Relaxed structures from a DFT study of these cases:
- In on Si's site with added H near the interface of pseudomorphic Si0.75Ge0.25 on Si(001)
- In on Si's site near the interface of pseudomorphic Si0.75Ge0.25 on Si(001)

They can include metastable forms and reference structures, such as a clean host or a free molecule. Learned potentials proposed many of the starting structures, and made any amorphous part.

A periodic cell (Ge30HInSi209), relaxed in r2SCAN:
241
Lattice="12.174 0 0 0 12.174 0 0 0 32.9198" pbc="T T T"
Si 7.915 0.6 0.699
Si 11.564 1.855 0.704
Si 3.037 3.034 0.721
Si 6.68 4.288 0.701
Ge 10.343 5.477 0.724
Si 1.829 6.686 0.718
Si 5.47 7.928 0.72
Ge 9.122 9.136 0.724
Ge 0.629 10.31 0.701
Si 4.269 11.566 0.726
Ge 0.013 0.026 2.095
Si 3.658 1.217 2.088
Ge 7.309 2.445 2.091
Si 10.967 3.635 2.112
Si 2.405 4.852 2.069
Si 6.104 6.109 2.065
Si 9.75 7.31 2.127
Si 1.229 8.482 2.115
Si 4.857 9.74 2.097
Si 8.473 10.979 2.095
Ge 4.247 5.497 3.444
Si 7.91 6.711 3.443
Si 1.863 0.61 3.472
Si 5.468 1.799 3.466
Si 9.161 3.032 3.481
Si 0.601 4.276 3.464
Si 11.579 7.896 3.48
Si 3.039 9.136 3.471
Si 6.671 10.354 3.466
Ge 10.306 11.569 3.501
Si 6.086 0.004 4.841
Si 3.609 7.318 4.843
Si 7.294 8.518 4.793
Si 10.971 9.71 4.831
Si 2.463 10.973 4.827
Si 9.718 1.245 4.893
Ge 1.208 2.435 4.868
Ge 4.867 3.627 4.878
Ge 8.531 4.88 4.855
Si 0.002 6.078 4.857
Si 7.886 0.64 6.221
Si 1.819 6.683 6.224
Ge 5.477 7.884 6.202
Ge 9.134 9.081 6.202
Ge 0.617 10.367 6.222
Si 4.259 11.614 6.2
Si 11.533 1.826 6.265
Si 3.027 3.049 6.281
Si 6.705 4.254 6.26
Si 10.38 5.466 6.25
Si 12.168 0.028 7.635
Si 3.652 1.224 7.614
Si 7.301 2.44 7.615
Si 10.958 3.65 7.631
Si 2.425 4.877 7.619
Si 6.079 6.055 7.619
Si 9.72 7.25 7.615
Si 1.204 8.498 7.58
Ge 4.876 9.782 7.593
Ge 8.535 10.976 7.609
Si 1.826 0.631 8.978
Si 5.473 1.853 8.97
Si 9.127 3.028 8.984
Si 0.61 4.267 8.995
Si 4.259 5.448 8.977
Si 7.902 6.649 8.968
Ge 11.552 7.915 8.998
Ge 3.001 9.144 8.993
Si 6.705 10.35 8.988
Si 10.372 11.574 9.016
Si 1.248 2.452 10.348
Si 8.492 4.84 10.338
Ge 6.108 0.02 10.357
Si 9.728 1.211 10.357
Si 4.865 3.649 10.365
Si 0.022 6.076 10.378
Ge 3.654 7.268 10.396
Ge 7.311 8.504 10.366
Si 10.947 9.761 10.403
Si 2.366 10.988 10.359
Ge 11.586 1.797 11.732
Si 3.042 3.063 11.739
Si 6.694 4.248 11.727
Ge 10.318 5.506 11.726
Ge 4.208 11.585 11.738
Si 7.942 0.615 11.763
Si 1.805 6.675 11.782
Si 5.493 7.874 11.777
Si 9.132 9.157 11.769
Si 0.601 10.344 11.759
Si 3.611 1.252 13.122
Si 7.308 2.435 13.095
Si 2.442 4.864 13.136
Si 6.108 6.055 13.122
Si 9.693 7.334 13.129
Si 1.234 8.526 13.112
Si 8.522 10.969 13.14
Ge 10.952 3.655 13.164
Ge 4.859 9.72 13.15
Si 0.004 12.137 13.151
Si 1.83 0.593 14.486
Ge 5.47 1.828 14.511
Si 9.077 3.043 14.496
Si 0.639 4.263 14.514
Si 4.286 5.462 14.481
Si 7.899 6.701 14.51
Ge 11.549 7.943 14.494
Si 3.015 9.109 14.534
Si 6.703 10.367 14.513
Si 10.348 11.552 14.508
Si 3.693 7.274 15.844
Ge 9.716 1.218 15.899
Ge 1.223 2.421 15.906
Si 4.862 3.677 15.905
Si 8.484 4.848 15.851
Ge 0.009 6.077 15.921
Si 7.281 8.542 15.861
Si 10.945 9.766 15.909
Si 2.437 10.971 15.864
Si 6.081 12.153 15.908
Si 10.275 5.43 17.231
Si 1.917 6.685 17.235
Si 9.087 9.156 17.222
Si 0.623 10.385 17.23
Si 7.876 0.601 17.294
Si 11.552 1.833 17.308
Si 3.065 3.053 17.292
Si 6.682 4.274 17.264
Si 5.476 7.92 17.252
Si 4.251 11.557 17.26
Si 9.518 7.253 18.491
Si 1.403 8.579 18.492
Si 0.013 0.002 18.648
Si 3.663 1.211 18.634
Si 7.286 2.447 18.636
Si 6.031 6.082 18.634
Si 4.895 9.749 18.636
Si 8.521 10.958 18.645
Si 10.933 3.662 18.657
Si 2.415 4.863 18.655
In 11.67 7.496 19.704
Si 1.848 0.581 20.004
Si 5.474 1.829 20.008
Si 9.098 3.083 20.007
Si 0.613 4.191 20.03
Si 4.231 5.463 20.01
Si 7.834 6.693 19.996
Si 3.089 9.133 20.003
Si 6.705 10.364 20.005
Si 10.32 11.671 19.998
H 11.554 9.097 20.678
Si 6.087 0.009 21.372
Si 9.713 1.286 21.38
Si 1.235 2.382 21.373
Si 4.866 3.651 21.375
Si 8.506 4.898 21.37
Si 3.65 7.295 21.369
Si 7.289 8.533 21.36
Si 2.445 10.943 21.371
Si 0.059 5.901 21.529
Si 10.881 10.062 21.593
Si 7.907 0.616 22.74
Si 11.565 1.838 22.744
Si 3.043 3.046 22.741
Si 6.693 4.264 22.736
Si 5.473 7.914 22.735
Si 4.262 11.57 22.736
Si 10.326 5.44 22.778
Si 1.861 6.683 22.779
Si 9.09 9.126 22.769
Si 0.653 10.431 22.828
Si 3.655 1.224 24.103
Si 7.303 2.439 24.105
Si 10.94 3.635 24.138
Si 2.463 4.866 24.133
Si 6.088 6.089 24.1
Si 9.75 7.298 24.108
Si 1.213 8.526 24.109
Si 4.867 9.742 24.097
Si 8.506 10.969 24.12
Si 0.017 0.061 24.166
Si 1.846 0.649 25.501
Si 5.479 1.829 25.465
Si 9.121 3.023 25.488
Si 0.611 4.269 25.469
Si 4.282 5.473 25.484
Si 7.915 6.695 25.461
Si 11.566 7.918 25.473
Si 3.043 9.138 25.462
Si 6.683 10.353 25.474
Si 10.345 11.571 25.477
Si 6.08 0.005 26.832
Si 4.883 3.65 26.838
Si 8.522 4.867 26.827
Si 0.002 6.091 26.831
Si 3.655 7.309 26.822
Si 7.306 8.521 26.823
Si 10.956 9.744 26.831
Si 2.437 10.966 26.828
Si 9.73 1.21 26.851
Si 1.226 2.464 26.853
Si 7.902 0.603 28.2
Si 11.568 1.833 28.195
Si 3.056 3.061 28.203
Si 6.702 4.258 28.196
Si 10.347 5.476 28.185
Si 1.831 6.704 28.184
Si 5.48 7.914 28.18
Si 9.129 9.133 28.187
Si 0.612 10.354 28.185
Si 4.257 11.571 28.193
Si 0.006 0.004 29.546
Si 6.08 6.087 29.544
Si 9.734 7.302 29.54
Si 1.222 8.529 29.544
Si 4.874 9.738 29.54
Si 3.652 1.225 29.554
Si 7.302 2.432 29.557
Si 10.956 3.657 29.556
Si 2.442 4.886 29.552
Si 8.518 10.954 29.554
Si 1.828 0.612 30.911
Si 5.475 1.829 30.92
Si 9.127 3.041 30.912
Si 0.617 4.269 30.906
Si 4.26 5.488 30.918
Si 7.904 6.699 30.898
Si 11.564 7.91 30.89
Si 3.054 9.128 30.903
Si 6.69 10.348 30.908
Si 10.352 11.574 30.9
Si 10.954 9.736 32.233
Si 9.744 1.218 32.273
Si 1.219 2.441 32.267
Si 4.856 3.657 32.278
Si 8.495 4.869 32.252
Si 0.018 6.1 32.258
Si 3.651 7.31 32.282
Si 7.276 8.515 32.258
Si 2.473 10.962 32.254
Si 6.087 12.172 32.273

A periodic cell (Ge30HInSi209), relaxed in r2SCAN:
241
Lattice="12.174 0 0 0 12.174 0 0 0 32.9198" pbc="T T T"
Si 7.921 0.601 0.707
Si 11.569 1.855 0.714
Si 3.043 3.034 0.73
Si 6.686 4.289 0.709
Ge 10.35 5.478 0.732
Si 1.835 6.687 0.727
Si 5.475 7.927 0.728
Ge 9.127 9.136 0.732
Ge 0.634 10.31 0.709
Si 4.275 11.566 0.734
Ge 0.02 0.027 2.103
Si 3.666 1.217 2.096
Ge 7.316 2.446 2.098
Si 10.974 3.636 2.121
Si 2.413 4.853 2.077
Si 6.111 6.11 2.073
Si 9.757 7.312 2.134
Si 1.237 8.482 2.123
Si 4.864 9.741 2.104
Si 8.481 10.98 2.103
Si 1.871 0.611 3.48
Si 5.476 1.8 3.474
Si 9.168 3.033 3.489
Si 0.609 4.277 3.472
Ge 4.255 5.498 3.452
Si 7.918 6.713 3.45
Si 11.587 7.897 3.488
Si 3.047 9.137 3.479
Si 6.679 10.356 3.474
Ge 10.315 11.57 3.509
Si 6.096 0.005 4.849
Si 7.304 8.52 4.801
Si 10.981 9.712 4.838
Si 2.473 10.975 4.835
Si 9.728 1.247 4.901
Ge 1.218 2.436 4.876
Ge 4.877 3.629 4.886
Ge 8.54 4.881 4.862
Si 0.012 6.08 4.865
Si 3.619 7.32 4.851
Si 7.896 0.642 6.228
Si 1.83 6.685 6.232
Ge 5.488 7.887 6.209
Ge 9.144 9.083 6.21
Ge 0.627 10.368 6.23
Si 4.269 11.616 6.207
Si 11.543 1.827 6.273
Si 3.038 3.051 6.288
Si 6.715 4.256 6.267
Si 10.39 5.468 6.257
Si 0.006 0.03 7.643
Si 3.664 1.227 7.621
Si 7.313 2.442 7.621
Si 10.97 3.652 7.638
Si 2.437 4.88 7.626
Si 6.091 6.058 7.625
Si 9.732 7.252 7.622
Si 1.217 8.5 7.588
Ge 4.889 9.786 7.601
Ge 8.547 10.978 7.616
Si 1.839 0.633 8.986
Si 5.486 1.857 8.977
Si 9.139 3.03 8.991
Si 0.622 4.269 9.002
Si 4.272 5.452 8.983
Si 7.915 6.651 8.975
Ge 11.564 7.917 9.005
Ge 3.014 9.146 9
Si 6.719 10.354 8.996
Si 10.384 11.576 9.024
Si 8.506 4.842 10.345
Ge 6.125 0.026 10.365
Si 9.74 1.214 10.364
Si 1.261 2.455 10.355
Si 4.88 3.653 10.37
Si 0.035 6.078 10.385
Ge 3.669 7.271 10.403
Ge 7.326 8.506 10.371
Si 10.96 9.763 10.41
Si 2.382 10.991 10.366
Ge 11.597 1.8 11.74
Si 3.057 3.068 11.741
Si 6.709 4.249 11.734
Ge 10.331 5.508 11.734
Ge 4.225 11.589 11.744
Si 7.957 0.621 11.775
Si 1.82 6.677 11.787
Si 5.51 7.875 11.783
Si 9.145 9.16 11.776
Si 0.615 10.348 11.764
Si 3.631 1.261 13.122
Si 7.327 2.442 13.111
Si 2.456 4.867 13.141
Si 6.128 6.057 13.128
Si 9.706 7.337 13.136
Si 1.249 8.53 13.115
Si 8.536 10.972 13.148
Ge 10.964 3.658 13.173
Ge 4.883 9.723 13.154
Si 0.016 12.14 13.156
Si 1.845 0.61 14.479
Ge 5.486 1.829 14.52
Si 9.094 3.055 14.517
Si 0.653 4.265 14.52
Si 4.305 5.458 14.482
Si 7.916 6.701 14.522
Ge 11.565 7.949 14.498
Si 3.035 9.113 14.531
Si 6.722 10.367 14.527
Si 10.36 11.556 14.516
Si 3.725 7.279 15.836
Si 2.473 10.992 15.843
Ge 9.728 1.22 15.91
Ge 1.236 2.425 15.915
Si 4.881 3.678 15.914
Si 8.514 4.864 15.88
Ge 0.021 6.083 15.923
Si 7.308 8.541 15.874
Si 10.955 9.766 15.915
Si 6.099 12.154 15.919
Si 1.951 6.658 17.211
Si 9.109 9.146 17.249
Si 0.646 10.436 17.194
Si 7.89 0.599 17.306
Si 11.564 1.834 17.316
Si 3.082 3.053 17.297
Si 6.7 4.274 17.276
Si 10.312 5.442 17.265
Si 5.495 7.917 17.26
Si 4.266 11.561 17.269
Si 1.512 8.621 18.39
Si 9.556 7.248 18.53
Si 3.67 1.212 18.646
Si 7.297 2.445 18.648
Si 6.03 6.076 18.645
Si 4.887 9.74 18.643
Si 0.013 0.005 18.66
Si 10.937 3.656 18.668
Si 2.43 4.859 18.663
Si 8.525 10.953 18.657
H 0.198 8.107 18.885
Si 1.85 0.589 20.014
Si 5.483 1.826 20.019
Si 9.107 3.073 20.024
Si 0.615 4.205 20.017
Si 4.238 5.458 20.023
Si 7.831 6.69 20.001
Si 3.084 9.131 20.044
Si 6.702 10.354 20.018
Si 10.334 11.627 20.016
In 11.207 7.799 20.335
Si 6.092 0.004 21.383
Si 9.727 1.262 21.38
Si 1.237 2.399 21.378
Si 4.875 3.646 21.388
Si 8.517 4.897 21.381
Si 3.654 7.281 21.393
Si 7.306 8.533 21.384
Si 2.438 10.953 21.391
Si 0.084 5.891 21.531
Si 10.907 9.956 21.529
Si 7.915 0.612 22.749
Si 11.569 1.829 22.747
Si 3.049 3.041 22.75
Si 6.702 4.265 22.748
Si 5.482 7.916 22.748
Si 4.267 11.567 22.748
Si 10.343 5.43 22.797
Si 1.867 6.67 22.804
Si 9.097 9.176 22.797
Si 0.629 10.395 22.802
Si 0.017 0.035 24.149
Si 3.655 1.218 24.114
Si 7.306 2.436 24.112
Si 2.472 4.854 24.149
Si 6.092 6.088 24.112
Si 9.748 7.31 24.105
Si 1.214 8.522 24.116
Si 4.867 9.741 24.112
Si 10.941 3.619 24.153
Si 8.485 10.979 24.156
Si 1.838 0.637 25.499
Si 5.481 1.827 25.473
Si 9.12 3.017 25.5
Si 0.614 4.262 25.48
Si 4.288 5.47 25.497
Si 7.922 6.697 25.467
Si 11.565 7.915 25.477
Si 3.042 9.135 25.472
Si 6.67 10.358 25.501
Si 10.347 11.571 25.482
Si 4.888 3.646 26.849
Si 8.524 4.867 26.834
Si 0.003 6.089 26.836
Si 3.658 7.308 26.831
Si 7.308 8.52 26.833
Si 10.958 9.742 26.836
Si 2.437 10.964 26.835
Si 6.072 0.008 26.853
Si 9.735 1.205 26.862
Si 1.228 2.454 26.858
Si 7.905 0.601 28.21
Si 11.57 1.832 28.205
Si 3.057 3.056 28.209
Si 6.707 4.256 28.206
Si 10.35 5.475 28.193
Si 1.832 6.702 28.192
Si 5.483 7.911 28.19
Si 9.132 9.132 28.194
Si 0.612 10.352 28.192
Si 4.251 11.573 28.209
Si 9.738 7.301 29.547
Si 4.877 9.737 29.549
Si 0.009 0.003 29.555
Si 3.652 1.226 29.568
Si 7.308 2.431 29.567
Si 10.96 3.657 29.565
Si 2.444 4.883 29.558
Si 6.084 6.085 29.554
Si 1.225 8.528 29.551
Si 8.521 10.953 29.563
Si 1.829 0.612 30.923
Si 5.479 1.829 30.929
Si 9.133 3.041 30.921
Si 0.621 4.269 30.914
Si 4.263 5.486 30.925
Si 7.908 6.698 30.906
Si 11.568 7.91 30.898
Si 3.058 9.127 30.911
Si 6.694 10.347 30.916
Si 10.355 11.573 30.909
Si 10.959 9.736 32.241
Si 9.75 1.218 32.282
Si 1.223 2.442 32.278
Si 4.862 3.657 32.286
Si 8.501 4.869 32.26
Si 0.024 6.101 32.266
Si 3.656 7.309 32.289
Si 7.281 8.514 32.266
Si 2.478 10.962 32.262
Si 6.092 12.172 32.281

A periodic cell (Ge30HInSi209, charge +1, net moment 1 μB), relaxed in r2SCAN:
241
Lattice="12.174 0 0 0 12.174 0 0 0 32.9198" pbc="T T T"
Si 7.915 0.602 0.697
Si 11.563 1.857 0.705
Si 3.038 3.036 0.721
Si 6.68 4.29 0.7
Ge 10.344 5.479 0.723
Si 1.829 6.688 0.717
Si 5.469 7.927 0.716
Ge 9.122 9.138 0.722
Ge 0.629 10.312 0.7
Si 4.27 11.568 0.725
Ge 0.013 0.03 2.095
Si 3.659 1.22 2.088
Ge 7.309 2.449 2.09
Si 10.967 3.64 2.113
Si 2.406 4.856 2.069
Si 6.104 6.113 2.065
Si 9.75 7.315 2.126
Si 1.23 8.485 2.115
Si 4.857 9.743 2.095
Si 8.473 10.983 2.094
Ge 4.251 5.498 3.444
Si 7.914 6.713 3.442
Si 1.866 0.611 3.471
Si 5.472 1.8 3.465
Si 9.164 3.033 3.48
Si 0.605 4.278 3.464
Si 11.582 7.897 3.479
Si 3.042 9.137 3.47
Si 6.673 10.356 3.464
Ge 10.31 11.57 3.499
Si 6.09 0.007 4.842
Si 3.612 7.323 4.844
Si 7.297 8.523 4.794
Si 10.974 9.714 4.831
Si 2.467 10.977 4.827
Si 9.722 1.248 4.893
Ge 1.211 2.438 4.869
Ge 4.87 3.631 4.878
Ge 8.533 4.883 4.856
Si 0.005 6.082 4.859
Si 7.893 0.641 6.221
Si 10.386 5.466 6.25
Si 1.826 6.684 6.225
Ge 5.484 7.884 6.201
Ge 9.14 9.082 6.202
Ge 0.623 10.367 6.222
Si 4.265 11.615 6.199
Si 11.54 1.826 6.265
Si 3.034 3.05 6.281
Si 6.711 4.254 6.26
Si 0.001 0.03 7.637
Si 3.659 1.227 7.615
Si 7.308 2.443 7.616
Si 10.963 3.653 7.633
Si 2.431 4.88 7.62
Si 6.084 6.059 7.62
Si 9.725 7.253 7.616
Si 1.21 8.502 7.582
Ge 4.882 9.786 7.595
Ge 8.542 10.98 7.611
Si 1.837 0.63 8.979
Si 5.483 1.853 8.971
Si 9.136 3.028 8.986
Si 0.619 4.266 8.995
Si 4.268 5.447 8.977
Si 7.911 6.648 8.969
Ge 11.561 7.914 8.998
Ge 3.011 9.143 8.995
Si 6.715 10.349 8.989
Si 10.383 11.573 9.017
Si 1.257 2.453 10.349
Si 8.499 4.842 10.341
Ge 6.117 0.022 10.359
Si 9.737 1.214 10.359
Si 4.875 3.651 10.365
Si 0.031 6.077 10.378
Ge 3.662 7.27 10.398
Ge 7.319 8.505 10.368
Si 10.956 9.762 10.404
Si 2.377 10.99 10.363
Ge 11.599 1.795 11.733
Si 3.056 3.062 11.737
Si 6.705 4.248 11.729
Ge 10.33 5.504 11.726
Ge 4.223 11.583 11.742
Si 7.954 0.613 11.764
Si 1.817 6.673 11.783
Si 5.505 7.872 11.778
Si 9.144 9.155 11.769
Si 0.613 10.342 11.759
Si 3.624 1.257 13.121
Si 7.318 2.435 13.097
Si 2.454 4.864 13.135
Si 6.116 6.056 13.125
Si 9.704 7.333 13.129
Si 1.245 8.526 13.113
Si 8.533 10.969 13.141
Ge 10.963 3.656 13.165
Ge 4.873 9.718 13.155
Si 0.016 12.138 13.152
Si 1.845 0.597 14.483
Ge 5.484 1.829 14.513
Si 9.092 3.038 14.497
Si 0.656 4.259 14.514
Si 4.297 5.462 14.486
Si 7.915 6.698 14.511
Ge 11.563 7.94 14.495
Si 3.028 9.108 14.536
Si 6.721 10.363 14.518
Si 10.361 11.55 14.507
Ge 9.726 1.215 15.901
Ge 1.234 2.421 15.909
Si 4.873 3.679 15.909
Si 8.494 4.844 15.851
Ge 0.022 6.075 15.919
Si 3.702 7.276 15.85
Si 7.302 8.537 15.865
Si 10.956 9.764 15.908
Si 2.454 10.977 15.858
Si 6.093 12.153 15.908
Si 10.296 5.416 17.226
Si 1.925 6.692 17.245
Si 9.113 9.142 17.235
Si 0.635 10.4 17.217
Si 7.888 0.596 17.294
Si 11.563 1.83 17.309
Si 3.077 3.054 17.294
Si 6.698 4.272 17.268
Si 5.496 7.917 17.252
Si 4.265 11.558 17.26
Si 9.569 7.234 18.493
Si 1.433 8.614 18.484
Si 0.02 0.002 18.649
Si 3.672 1.212 18.635
Si 7.296 2.443 18.637
Si 6.057 6.088 18.639
Si 4.921 9.751 18.631
Si 8.534 10.955 18.646
Si 10.944 3.656 18.659
Si 2.429 4.867 18.658
In 11.747 7.525 19.718
Si 1.856 0.579 20.002
Si 5.484 1.828 20.01
Si 9.105 3.083 20.009
Si 0.625 4.19 20.032
Si 4.253 5.464 20.011
Si 7.872 6.704 20.003
Si 3.124 9.134 19.998
Si 6.721 10.365 20.009
Si 10.327 11.672 20
H 10.812 8.872 20.64
Si 6.089 0.007 21.374
Si 9.713 1.286 21.382
Si 1.239 2.377 21.373
Si 4.871 3.649 21.377
Si 8.509 4.898 21.372
Si 3.655 7.291 21.369
Si 7.298 8.54 21.373
Si 2.457 10.935 21.357
Si 0.063 5.896 21.533
Si 10.821 10.032 21.583
Si 7.903 0.621 22.746
Si 11.565 1.831 22.739
Si 3.048 3.039 22.74
Si 6.695 4.268 22.739
Si 5.477 7.913 22.736
Si 4.264 11.565 22.737
Si 10.325 5.448 22.78
Si 1.871 6.666 22.782
Si 9.047 9.173 22.832
Si 0.645 10.353 22.759
Si -0.001 0.009 24.112
Si 3.651 1.216 24.101
Si 7.297 2.444 24.108
Si 10.939 3.634 24.136
Si 2.466 4.853 24.135
Si 6.087 6.091 24.103
Si 9.739 7.31 24.111
Si 1.211 8.503 24.107
Si 4.862 9.74 24.099
Si 8.465 10.996 24.167
Si 1.825 0.62 25.47
Si 5.473 1.828 25.466
Si 9.12 3.024 25.487
Si 0.61 4.264 25.468
Si 4.283 5.471 25.486
Si 7.913 6.696 25.467
Si 11.561 7.914 25.474
Si 3.038 9.133 25.46
Si 6.653 10.36 25.502
Si 10.343 11.569 25.476
Si 6.061 0.013 26.849
Si 9.732 1.211 26.849
Si 1.215 2.443 26.833
Si 4.878 3.648 26.839
Si 8.518 4.867 26.829
Si 12.172 6.088 26.83
Si 3.649 7.307 26.821
Si 7.298 8.522 26.828
Si 10.951 9.742 26.83
Si 2.428 10.962 26.823
Si 7.902 0.603 28.198
Si 11.566 1.833 28.194
Si 3.045 3.05 28.19
Si 6.7 4.256 28.197
Si 10.345 5.476 28.186
Si 1.827 6.703 28.184
Si 5.474 7.912 28.183
Si 9.125 9.133 28.188
Si 0.607 10.353 28.184
Si 4.241 11.574 28.2
Si 0.002 0.005 29.546
Si 2.435 4.88 29.544
Si 6.075 6.086 29.545
Si 9.731 7.304 29.54
Si 1.218 8.53 29.543
Si 4.867 9.74 29.54
Si 3.641 1.229 29.558
Si 7.301 2.432 29.557
Si 10.954 3.658 29.555
Si 8.515 10.957 29.553
Si 1.822 0.614 30.915
Si 5.472 1.83 30.917
Si 9.127 3.042 30.911
Si 0.615 4.27 30.905
Si 4.255 5.483 30.913
Si 7.902 6.699 30.897
Si 11.563 7.912 30.89
Si 3.051 9.129 30.903
Si 6.687 10.35 30.906
Si 10.35 11.575 30.9
Si 10.951 9.74 32.233
Si 6.084 0.001 32.272
Si 9.742 1.221 32.273
Si 1.216 2.445 32.27
Si 4.854 3.658 32.277
Si 8.493 4.872 32.251
Si 0.016 6.103 32.257
Si 3.647 7.309 32.278
Si 7.272 8.518 32.256
Si 2.47 10.965 32.254
